Calculated properties

An O atom (bonded to 1 In, 1 Ga and 1 Zn; 3.37 Å from the defect) at an O vacancy (charge +2; the missing O was bonded to 1 Ga and 3 Zn; nearest metals Zn at 1.8 Å, Zn at 2.3 Å, Zn at 2.3 Å, Ga at 2.3 Å and Ga at 3.2 Å) in amorphous In-Ga-Zn oxide (In:Ga:Zn = 1:1:4) was studied in LAK on r2SCAN geometries (remark: such values missed their lab check; a learned potential made the glass; includes a lasting rearrangement of the glass), where its ¹⁷O quadrupole coupling constant (C_Q) equals -3.17 MHz.

Within ωB97M(2)//PBE0-D3(BJ), the gas-phase reaction InH2(nPr) → InH3 + propene (remark: not checked against measurements) is found to have a ΔH‡_298K for a single step of 135.5 kJ mol⁻¹.

Within HSE06 on r2SCAN geometries, an O atom (bonded to 2 In and 1 Ga; 2.83 Å from the defect) (the lower in coupling of 2 such) at an O vacancy (charge 0; the missing O was bonded to 3 In and 1 Ga; nearest metals In at 1.7 Å, In at 2.0 Å, Ga at 2.2 Å, In at 2.7 Å and Ga at 3.3 Å) in amorphous oxide of In and Ga in the atomic ratio 2:1 (remark: such values missed their lab check; a learned potential made the glass; includes a lasting rearrangement of the glass) is found to have a ¹⁷O quadrupole coupling constant (C_Q) of 4.80 MHz.

An O atom (bonded to 3 In and 1 Zn; 2.98 Å from the defect) at interstitial H (charge -1; as a hydroxyl; nearest metals Zn at 2.6 Å, Zn at 2.7 Å, Zn at 2.8 Å, In at 2.9 Å and In at 3.3 Å) in a-InGaZnO4 cooled at a rate of 270 × 10¹² K/s was studied in LAK on r2SCAN geometries (remark: such values missed their lab check; a learned potential made the glass; metals trap two of the electrons, and in HSE06 such forms are almost never as stable as charge +1; includes a lasting rearrangement of the glass), where its ¹⁷O quadrupole coupling constant (C_Q) equals -1.70 MHz.